DFT results

IrAl in Pm-3m, free-standing 0.64 nm thick (110) film, 3 atomic layers, with 7.9 N atoms/nm² adsorbed in an ordered layer on the top face, 300 K, current along [001] by PBEsol + non-self-consistent spin-orbit coupling on rescaled r²SCAN geometries (remark: not checked against measurements) → ballistic Landauer conductance per width 7.14 G₀/nm, G<sub>ballistic</sub>/A 0.872 ×10¹⁵ S/m², ballistic conductance per unit area normalised by its bulk value 2.68, electrical conductivity normalized to the bulk value for the same constant relaxation time 1.85, ballistic conductance relative to the clean film along the same crystal direction 0.835
Al<sub>3</sub>Sc in Pm-3m, cubic, isolated 1.18 nm thick (111) slab, 5 atomic planes, ordered array of 3.5 N adatoms per nm² on the upper surface, at 300 K, current flow in the [10-1] direction by RPBE on rescaled r²SCAN geometries (remark: not checked against measurements) → ballistic Landauer conductance per width 4.57 G₀/nm, G<sub>ballistic</sub>/A 0.297 ×10¹⁵ S/m², ballistic conductance per unit area normalised by its bulk value 0.528, electrical conductivity normalized to the bulk value for the same constant relaxation time 0.265, ballistic conductance relative to the clean film along the same crystal direction 0.867
NiAl in Pm-3m, cubic, isolated 0.61 nm thick (110) slab, 3 atomic planes, ordered array of 8.6 N adatoms per nm² on the upper surface, at 300 K, current flow in the [001] direction by PBEsol on rescaled r²SCAN geometries (remark: not checked against measurements) → ballistic Landauer conductance per width 5.42 G₀/nm, G<sub>ballistic</sub>/A 0.692 ×10¹⁵ S/m², ballistic conductance per unit area normalised by its bulk value 0.695, electrical conductivity normalized to the bulk value for the same constant relaxation time 0.379, ballistic conductance relative to the clean film along the same crystal direction 0.576
NbAs in I4<sub>1</sub>md, tetragonal, isolated 1.18 nm thick (001) slab, 8-atomic-layer slab, asymmetrically terminated with niobium on top, at 300 K, conduction along the high-conductance in-plane <100> axis by r2SCAN (remark: not checked against measurements; magnetic here, unlike the bulk, perhaps spuriously) → width-normalised ballistic conductance for a chemical potential shift of -0.2 eV 5.89 G₀/nm, width-normalised ballistic conductance for a chemical potential shift of -0.1 eV 5.41 G₀/nm, width-normalised ballistic conductance for a chemical potential shift of +0.1 eV 4.07 G₀/nm, width-normalised ballistic conductance for a chemical potential shift of +0.2 eV 4.28 G₀/nm
WSi2 in I4/mmm, free-standing 2.27 nm thick (110) film, 10 atomic layers, 300 K, current along [1-10] by PBEsol + non-self-consistent spin-orbit coupling on rescaled r²SCAN geometries (remark: not checked against measurements) → width-normalised ballistic conductance for a chemical potential shift of -0.2 eV 8.78 G₀/nm, width-normalised ballistic conductance for a chemical potential shift of -0.1 eV 7.74 G₀/nm, width-normalised ballistic conductance for a chemical potential shift of +0.1 eV 9.66 G₀/nm, width-normalised ballistic conductance for a chemical potential shift of +0.2 eV 9.58 G₀/nm
Ru in P63/mmc, free-standing 0.7 nm thick (10-10) film, 6 atomic layers, both faces Ru-terminated and cut 0.78 Å above the next layer, 300 K, current along [1-210] by r2SCAN (remark: not checked against measurements; magnetic here, unlike the bulk, perhaps spuriously; functionals differ widely on its moments) → width-normalised ballistic conductance for a chemical potential shift of -0.2 eV 14.6 G₀/nm, width-normalised ballistic conductance for a chemical potential shift of -0.1 eV 14.9 G₀/nm, width-normalised ballistic conductance for a chemical potential shift of +0.1 eV 15.0 G₀/nm, width-normalised ballistic conductance for a chemical potential shift of +0.2 eV 15.4 G₀/nm
MoP in P-6m2, hexagonal, isolated 4.93 nm thick (0001) slab, 31 atomic planes, both outermost planes Mo, [11-20] transport at 300 K by PBEsol + non-self-consistent spin-orbit coupling on rescaled r²SCAN geometries (remark: not checked against measurements) → ballistic Landauer conductance per width 38.1 G₀/nm, G<sub>ballistic</sub>/A 0.603 ×10¹⁵ S/m², ballistic conductance per unit area normalised by its bulk value 0.961, electrical conductivity normalized to the bulk value for the same constant relaxation time 0.768
Cu in Fm-3m, free-standing 0.76 nm thick (110) film, 6 atomic layers, with 5.5 F atoms/nm² adsorbed in an ordered layer on the top face, 300 K, current along [1-10] by RPBE on rescaled r²SCAN geometries (remark: not checked against measurements) → width-normalised ballistic conductance for a chemical potential shift of -0.2 eV 7.62 G₀/nm, width-normalised ballistic conductance for a chemical potential shift of -0.1 eV 7.80 G₀/nm, width-normalised ballistic conductance for a chemical potential shift of +0.1 eV 8.93 G₀/nm, width-normalised ballistic conductance for a chemical potential shift of +0.2 eV 8.21 G₀/nm
Ir in Fm-3m, free-standing 1.16 nm thick (100) film, 6 atomic layers, with 6.7 F atoms/nm² adsorbed in an ordered layer on the top face, 300 K, current along [001] by RPBE on rescaled r²SCAN geometries (remark: not checked against measurements) → ballistic Landauer conductance per width 18.9 G₀/nm, G<sub>ballistic</sub>/A 1.25 ×10¹⁵ S/m², ballistic conductance per unit area normalised by its bulk value 0.623, electrical conductivity normalized to the bulk value for the same constant relaxation time 0.399, ballistic conductance relative to the clean film along the same crystal direction 0.732
Mo in Im-3m, cubic, isolated 3 nm thick (111) slab, number of atomic layers: 33, T: 300 K, transport axis: [1-21] by PBEsol + non-self-consistent spin-orbit coupling on rescaled r²SCAN geometries (remark: not checked against measurements) → ballistic Landauer conductance per width 19.5 G₀/nm, G<sub>ballistic</sub>/A 0.506 ×10¹⁵ S/m², ballistic conductance per unit area normalised by its bulk value 0.400, electrical conductivity normalized to the bulk value for the same constant relaxation time 0.184
NiSi in Pnma, orthorhombic, isolated 0.17 nm thick (010) slab, 1 monolayer, 300 K, transport along [100] by r2SCAN (remark: not checked against measurements; as cut, the layer is separate chains rather than a bonded sheet; partly reconstructed from the ideal cut) → width-normalised ballistic conductance for a chemical potential shift of -0.2 eV 3.15 G₀/nm, width-normalised ballistic conductance for a chemical potential shift of -0.1 eV 2.48 G₀/nm, width-normalised ballistic conductance for a chemical potential shift of +0.1 eV 1.30 G₀/nm, width-normalised ballistic conductance for a chemical potential shift of +0.2 eV 1.32 G₀/nm
NbSi2 in P6222, free-standing 0.37 nm thick (10-10) film, 5 atomic layers, both faces Si-terminated and cut 0.66 Å above the next Si layer, 300 K, current along [0001] by PBEsol + non-self-consistent spin-orbit coupling on rescaled r²SCAN geometries (remark: not checked against measurements) → width-normalised ballistic conductance for a chemical potential shift of -0.2 eV 2.15 G₀/nm, width-normalised ballistic conductance for a chemical potential shift of -0.1 eV 1.88 G₀/nm, width-normalised ballistic conductance for a chemical potential shift of +0.1 eV 2.07 G₀/nm, width-normalised ballistic conductance for a chemical potential shift of +0.2 eV 2.97 G₀/nm
CoAl in Pm-3m, free-standing 1.2 nm thick (110) film, 6 atomic layers, with 8.9 N atoms/nm² adsorbed in an ordered layer on the top face, 300 K, current along [1-10] by r²SCAN on rescaled PBEsol geometries (remark: not checked against measurements) → width-normalised ballistic conductance for a chemical potential shift of -0.2 eV 6.42 G₀/nm, width-normalised ballistic conductance for a chemical potential shift of -0.1 eV 6.14 G₀/nm, width-normalised ballistic conductance for a chemical potential shift of +0.1 eV 4.97 G₀/nm, width-normalised ballistic conductance for a chemical potential shift of +0.2 eV 6.69 G₀/nm
Ta in Im-3m, cubic, isolated 0.5 nm thick (100) slab, number of atomic layers: 3, T: 300 K, transport axis: [011] by RPBE on rescaled r²SCAN geometries (remark: not checked against measurements) → ballistic Landauer conductance per width 6.91 G₀/nm, G<sub>ballistic</sub>/A 1.07 ×10¹⁵ S/m², ballistic conductance per unit area normalised by its bulk value 0.635, electrical conductivity normalized to the bulk value for the same constant relaxation time 0.582
CoSi<sub>2</sub> in Fm-3m, cubic, isolated 1.23 nm thick (111) slab, 12-atomic-layer slab, both surfaces Si-terminated, unrelaxed spacing of 0.77 Å to the subsurface Co layer, ordered Cl adlayer (8.2 atoms/nm²) on the top surface, T = 300 K, transport along [10-1] by PBEsol on rescaled r²SCAN geometries (remark: not checked against measurements) → ballistic Landauer conductance per width 11.0 G₀/nm, G<sub>ballistic</sub>/A 0.696 ×10¹⁵ S/m², ballistic conductance per unit area normalised by its bulk value 0.865, electrical conductivity normalized to the bulk value for the same constant relaxation time 0.661, ballistic conductance relative to the clean film along the same crystal direction 0.814
Au in Fm-3m, cubic, isolated 0.71 nm thick (111) slab, number of atomic layers: 3, T: 300 K, transport axis: [1-21] by PBEsol on rescaled r²SCAN geometries (remark: not checked against measurements) → ballistic Landauer conductance per width 8.39 G₀/nm, G<sub>ballistic</sub>/A 0.919 ×10¹⁵ S/m², ballistic conductance per unit area normalised by its bulk value 1.04, electrical conductivity normalized to the bulk value for the same constant relaxation time 1.06
RhAl in Pm-3m, cubic, isolated 0.77 nm thick (111) slab, 9 atomic planes, both outermost planes Al, [1-21] transport at 300 K by PBEsol on rescaled r²SCAN geometries (remark: not checked against measurements) → width-normalised ballistic conductance for a chemical potential shift of -0.2 eV 6.17 G₀/nm, width-normalised ballistic conductance for a chemical potential shift of -0.1 eV 5.78 G₀/nm, width-normalised ballistic conductance for a chemical potential shift of +0.1 eV 5.84 G₀/nm, width-normalised ballistic conductance for a chemical potential shift of +0.2 eV 6.28 G₀/nm
W in Im-3m, cubic, isolated 1.79 nm thick (110) slab, number of atomic layers: 8, T: 300 K, transport axis: [1-1-1] by RPBE on rescaled r²SCAN geometries (remark: not checked against measurements) → width-normalised ballistic conductance for a chemical potential shift of -0.2 eV 22.1 G₀/nm, width-normalised ballistic conductance for a chemical potential shift of -0.1 eV 22.3 G₀/nm, width-normalised ballistic conductance for a chemical potential shift of +0.1 eV 26.2 G₀/nm, width-normalised ballistic conductance for a chemical potential shift of +0.2 eV 28.0 G₀/nm
RuAl in Pm-3m, cubic, isolated 0.84 nm thick (110) slab, number of atomic layers: 4, T: 300 K, transport axis: [1-10] by RPBE on rescaled r²SCAN geometries (remark: not checked against measurements; functionals differ widely on its moments) → width-normalised ballistic conductance for a chemical potential shift of -0.2 eV 10.1 G₀/nm, width-normalised ballistic conductance for a chemical potential shift of -0.1 eV 9.59 G₀/nm, width-normalised ballistic conductance for a chemical potential shift of +0.1 eV 8.46 G₀/nm, width-normalised ballistic conductance for a chemical potential shift of +0.2 eV 7.53 G₀/nm
RuSi in Pm-3m, free-standing 0.82 nm thick (110) film, 4 atomic layers, 300 K, current along [001] by PBEsol + non-self-consistent spin-orbit coupling on rescaled r²SCAN geometries (remark: not checked against measurements) → width-normalised ballistic conductance for a chemical potential shift of -0.2 eV 8.19 G₀/nm, width-normalised ballistic conductance for a chemical potential shift of -0.1 eV 8.47 G₀/nm, width-normalised ballistic conductance for a chemical potential shift of +0.1 eV 8.55 G₀/nm, width-normalised ballistic conductance for a chemical potential shift of +0.2 eV 8.31 G₀/nm
Al in Fm-3m, cubic, isolated 1.15 nm thick (111) slab, 5 atomic planes, ordered array of 7.3 H adatoms per nm² on the upper surface, at 300 K, current flow in the [1-21] direction by r2SCAN (remark: not checked against measurements; the adsorbed layer is unstable against desorbing as molecules) → width-normalised ballistic conductance for a chemical potential shift of -0.2 eV 14.9 G₀/nm, width-normalised ballistic conductance for a chemical potential shift of -0.1 eV 15.1 G₀/nm, width-normalised ballistic conductance for a chemical potential shift of +0.1 eV 14.5 G₀/nm, width-normalised ballistic conductance for a chemical potential shift of +0.2 eV 14.4 G₀/nm
CuAl2 in I4/mcm, free-standing 0.37 nm thick (101) film, 6 atomic layers, both faces Al-terminated and cut 0.34 Å above the next Cu layer, 300 K, current along [010] by RPBE on rescaled r²SCAN geometries (remark: not checked against measurements) → ballistic Landauer conductance per width 4.11 G₀/nm, G<sub>ballistic</sub>/A 0.834 ×10¹⁵ S/m², ballistic conductance per unit area normalised by its bulk value 0.885, electrical conductivity normalized to the bulk value for the same constant relaxation time 0.555
Rh in Fm-3m, cubic, isolated 1.21 nm thick (110) slab, 9 atomic planes, ordered array of 9.8 O adatoms per nm² on the upper surface, at 300 K, current flow in the [001] direction by RPBE on rescaled r²SCAN geometries (remark: not checked against measurements; functionals differ widely on its moments) → width-normalised ballistic conductance for a chemical potential shift of -0.2 eV 17.0 G₀/nm, width-normalised ballistic conductance for a chemical potential shift of -0.1 eV 17.6 G₀/nm, width-normalised ballistic conductance for a chemical potential shift of +0.1 eV 19.3 G₀/nm, width-normalised ballistic conductance for a chemical potential shift of +0.2 eV 20.8 G₀/nm
TiN in Fm-3m, cubic, isolated 1.48 nm thick (100) slab, number of atomic layers: 7, T: 300 K, transport axis: [001] by r2SCAN (remark: not checked against measurements) → width-normalised ballistic conductance for a chemical potential shift of -0.2 eV 19.8 G₀/nm, width-normalised ballistic conductance for a chemical potential shift of -0.1 eV 20.9 G₀/nm, width-normalised ballistic conductance for a chemical potential shift of +0.1 eV 23.6 G₀/nm, width-normalised ballistic conductance for a chemical potential shift of +0.2 eV 24.7 G₀/nm